RbSrI$_3$ [#62]
functional: r2SCAN
calculated energy band gap: 4.70 eV

(HF)4(ClF) [Cm]
functional: r²SCAN+D4
net spin moment: 0.00 μB per atom

YNi2RhPt2 [Cmmm], compare: mixture
functional: RPBE
electronic band gap from the Hammer–Hansen–Nørskov (RPBE) functional: 0.00 eV

KBa$_2$H$_2$I$_3$ [#139]
functional: HSE06
calculated smallest direct band-gap energy E$_g$,dir: 3.98 eV